Computed values

Q: What does r2SCAN, from the optical spectrum give for AlHf4C2 [No. 63]?
A: The plasma frequency of the Drude term is 3.61 eV.

Task: estimate the DFT-HSE06 result for lead-tin yellow type I (SnPb2O4) [No. 135].
Answer: calculated bandgap energy 3.3 eV